With PBEsol on HSE06 geometries, we obtain for a vacancy of Ge next to interstitial H in α-quartz GeO2 (P3121) (charge 0, spin 1/2, about C1 symmetry) a total spin population on the Ge atoms of -0.01 electrons, a total spin population on the H atoms of 0.00 electrons and a total spin population on the O atoms of 1.01 electrons.